Simulation summary

Compound, Space group, Case, Functional, Remark, Result, experimental value
In4Ni2Sc3, P-6, "Pb substitutional on In (Pb(In)) (11-fold site), 1/12 substitution", rev-vdW-DF2, doubtful: it includes the strain energy of another functional's geometry, energy of substitution 0.55 eV, -
BiIn3Te4, Pmmn, "Zn substitutional on In (Zn(In)) (site 2 of 2), 1/12 substitution", LDA, -, mean density of states in a window of roughly ±0.4 eV centred on EF 0.434 states/eV per atom, -
Y2Ni4CuAs3, P-4m2, -, r2SCAN, -, cell parameter a 4.022 Å; lattice parameter c 9.498 Å, -
SnHgCu2Te4, I-42m, "Mn substitutional on Sn (Mn(Sn)), 1/4 substitution", LDA, "doubtful: the moment doesn't fit the electron count, so bands are partly filled on this k-mesh", theoretical ε(lowest unoccupied) − ε(highest occupied) 0.000 eV, -
PtFr2Cl6, Fm-3m, "Br substitutional on Cl (Br(Cl)), 1/24 substitution", HSE06, doubtful: it includes the strain energy of another functional's geometry, energy of substitution 0.22 eV, -
ZnIr3, P-6m2, "neutral missing Ir atom (V(Ir)) (next to 9 Ir and 3 Zn), 36 atoms/cell", r2SCAN, -, mean density of states in a window of roughly ±0.4 eV centred on EF 0.956 states/eV per atom, -
Cd2Cu9Ca, -, "(100) film, roughly 8 angstroms thick", SG4, doubtful, mean density of states in a window of roughly ±0.2 eV centred on EF 0.353 states/eV per atom, -
Ni4Pt3, Immm, "(010) surface, t_film = 7.1 Å", PBEsol, -, net magnetic moment μ 0.57 Bohr magnetons per atom, -
AuKSe, Cmcm, "(010) surface, t_film = 16.3 Å", PBEsol, -, ionization potential (IP) 4.43 eV, -
In4AuPdLa12, P-62m, -, MACE-MPA-0 (machine-learned potential), -, c44 18.54 GPa; ω_max(Γ) of the simulation cell 119.9 cm-1; isotropic Poisson ratio (VRH) 0.285; aggregate compressional wave velocity VP 2.643 km/s; aggregate shear-wave velocity VS 1.450 km/s; θD^el 151.6 K, -
Co7Rh3, Amm2, "(110) surface, t_film = 3.9 Å", PBEsol, -, mean density of states in a window of roughly ±0.2 eV centred on EF 1.183 states/eV per atom; spin polarization near the Fermi level -50.45 %; maximum local spin moment 2.026 Bohr magnetons, -
B2 RhY, Pm-3m, -, PBEsol, -, cell parameter a 3.383 Å; mass density 8.225 g cm⁻³; avg. NN distance rNN 2.930 Å; Y–neighbour distance averaged over the 8 closest atoms 2.930 Å, a = 3.409 Å
FeTaAs, Pnma, "vanadium substitutional on Ta, 1/8 substitution", r2SCAN+SOC, -, mean density of states in a window of roughly ±0.4 eV centred on EF 0.530 states/eV per atom, -
Nb5Se4, I4/m, "Al substitutional on Nb (Al(Nb)) (7-fold site), 1/15 substitution", PBEsol+DMFT, -, maximum PM-phase persistent d-shell moment 0.134 Bohr magnetons; largest instantaneous d-shell moment m_inst 1.715 Bohr magnetons, -
TlRuTeO6, P312, "neutral Cu at an interstitial site (Cu(i)), 27-atom supercell, referenced to the pure elements", BEEF-vdW, doubtful: it includes the strain energy of another functional's geometry, defect formation energy 1.05 eV, -
SnAuBa, P-6m2, "(11-20) surface, t_film = 12.2 Å", PBEsol, -, mean density of states in a window of roughly ±0.2 eV centred on EF 0.614 states/eV per atom, -
CuAg4, R-3m, "(10-11) surface, t_film = 9.8 Å", r2SCAN, -, surface energy per unit area 0.99 J/m², -
Mo5Ge3C, P6_3/mcm, "neutral missing C atom (V(C)), 36 atoms/cell", HSE06, -, mean density of states in a window of roughly ±0.4 eV centred on EF 0.603 states/eV per atom, -
MoTa2Si2, P4/mbm, "(100) surface, t_film = 6.5 Å", HSE06, -, theoretical minimum vertical band gap 0.445 eV, -
ferroelectric LiTaO3, R3c, "Sb substituting for Ta, 1 in 14", HSE06, -, cell parameter a 5.137 Å; lattice parameter c 13.76 Å; average distance from the dopant site to its 6 nearest neighbors 1.978 Å; change in average atomic volume -0.239 %, -
Al3MoTi4, P4/mmm, "neutral missing Ti atom (V(Ti)), 32 atoms/cell", SOGGA, -, mean density of states in a window of roughly ±0.4 eV centred on EF 0.698 states/eV per atom, -
PtSnNbS6, P3m1, "Al substitutional on Pt (Al(Pt)), 1/4 substitution", MACE-MPA-0 (machine-learned potential), doubtful: it includes the strain energy of another functional's geometry, energy of substitution -0.87 eV, -
In2Eu, Imma, -, r2SCAN, -, heat of formation -0.62 eV atom⁻¹, -
indium(III) telluride (In2Te3), C2/m, "sheet, 2-layer slab", HISS, -, theoretical band-gap energy 1.57 eV, bulk In2Te3 (F-43m): band gap = 1.0 eV (298 K)